First-principles data

[r2SCAN] Ca2Ag in Pnma: lattice constant a = 6.200 Å, lattice constant b = 4.394 Å, lattice constant c = 14.61 Å
[r2SCAN] A-type Y2O3 in P-3m1, P substituting for O (6-fold site), 1 in 18: lattice constant a = 3.696 Å, lattice constant c = 5.961 Å, mean distance from the doped site to its 6 nearest neighbours = 2.752 Å, change in volume per atom = 4.221 %
[r2SCAN] YCu4P2 in P42/mnm: lattice constant a = 7.212 Å, lattice constant c = 3.777 Å, density = 6.847 g/cm³, mean distance to the nearest neighbour = 2.396 Å, shortest distance between two atoms = 2.316 Å
[r2SCAN] Na5InS4 in P21/m: lattice constant a = 6.769 Å, lattice constant b = 8.767 Å, lattice constant c = 7.822 Å